First-principles data

| Compound | System | Method | Remark | Activation energy (Ea) relative to the adsorbed reactant state [eV] | Transition-state level on the energy profile, with the gas-phase reactant as zero [eV] |
|---|---|---|---|---|---|
| the reaction HCOOH* → HCO* + OH* on Ru(10-15) | - | optB88-vdW//rev-vdW-DF2 | the same calculation in rev-vdW-DF2 missed its lab check | 0.39 | -0.90 |
| the reaction Mo((CH3)3CN)2(N(CH3)2)2* → Mo(CH3C(CH2)(CH3)N)((CH3)3CN)(N(CH3)2)2* + H* on Mo(110) precovered with 24.0 B per nm² | 1.75 nm² cell | rev-vdW-DF2 | this method missed its lab check on clean surfaces' barriers; the search may have missed a lower arrangement of the layer | 1.52 | -2.41 |